Q: What does DFT-HSE06 give for the point defect Si_Sb in cubic Al₄Sb₃As in P-43m (chemically ordered alloy)?
A: The distance between Si and its nearest neighbor Al in the 0 charge state is 2.46 Å and the magnitude of the Si displacement from its lattice site for defect charge 0 is 0.04 Å.